Simulation summary

orthorhombic AgW7 (Cmmm), (100) slab, 6.3 Å thick film; DFT-PBEsol; surface energy σ 3.60 J m⁻²
tetragonal cadmium selenide (CdSe) (P42/mnm), (110) slab, 7.9 Å thick film; DFT-PBEsol; surface energy σ 0.30 J m⁻²